Computed values

Crystal	Space group	Functional	Result
MgV2O6	C2/m	PBEsol	average distance between V and its 5 nearest neighbours 1.816 angstrom
VHfTi₂O₈	Pm, monoclinic	PBE	average distance between V and its 5 nearest neighbours 1.878 angstrom; average distance between Hf and its 5 nearest neighbours 2.018 angstrom